1. F-decorated asymmetric Σ75 (3 -4 0)/(2 -11 10) GB (52.2°) in fcc Cu, lowest arrangement found, 8.34 solute atoms per nm²: DFT-PBEsol (remark: not checked against measurements; the solute changed the boundary's structure) segregation energy from its most stable site in bulk Cu (negative if bound) (mean per solute atom) -1.55 eV